cadmium yttrium nitride (CdY3N) [Pm-3m, cubic] was studied in DFT (PBEsol), where its frequency of the lowest Γ-point optical mode (negative values denote imaginary frequencies) equals 101.1 cm⁻¹.
ε1-Cu3Ge [Pmmn, orthorhombic] ((010) plane strained biaxially by +3%, remaining dimensions unchanged) was studied in DFT (PBEsol), where its frequency of the lowest Γ-point optical mode (negative values denote imaginary frequencies) equals 88.66 cm⁻¹.
CdSe [Fm-3m] (+2.4% biaxial strain in the (110) plane) was studied in PET-MAD-S 1.6 (machine-learned potential), where its frequency of the lowest Γ-point optical mode (negative values denote imaginary frequencies) equals 57.43 cm⁻¹.
Within r2SCAN meta-GGA, ordered MgSe0.5Te0.5 [P3m1, trigonal] (under +2.25% shear between [0001] and [1-100]) is found to have a frequency of the lowest Γ-point optical mode (negative values denote imaginary frequencies) of 50.79 cm⁻¹, a κ_l,avg (300 K) of 12.34 W/m-K, a lattice thermal conductivity perpendicular to the c axis at 300 K of 13.18 W/m-K, a c-axis κ_lat at 300 K of 10.66 W/m-K and an isotopically pure lattice thermal conductivity κ_pure at 300 K, averaged over x, y and z of 13.07 W/m-K.
ordered PbS0.25Se0.5Te0.25 [R3m, rhombohedral] (biaxial ε_∥ = -1.5%, (11-20) plane) was studied in DFT (PBEsol), where its frequency of the lowest Γ-point optical mode (negative values denote imaginary frequencies) equals 36.90 cm⁻¹.
Within DFT (PBEsol), ScTlGeF6 [P312] is found to have a frequency of the lowest Γ-point optical mode (negative values denote imaginary frequencies) of -86.58 cm⁻¹, an average electronic part of the relative permittivity of 2.756, a long-wavelength refractive index n_∞ averaged over polarisation directions of 1.660 and an optical anisotropy Δn (n_e − n_o) of -0.090.
strontium tin germanide (SrSn2Ge2) [P-3m1, trigonal] was studied in PET-OMat-S (machine-learned potential), where its frequency of the lowest Γ-point optical mode (negative values denote imaginary frequencies) equals 66.85 cm⁻¹.
Within DFT (PBEsol), stannite Cu2HgGeTe4 [I-42m] (on the lattice of Cu2HgSnTe4) is found to have a frequency of the lowest Γ-point optical mode (negative values denote imaginary frequencies) of 39.72 cm⁻¹.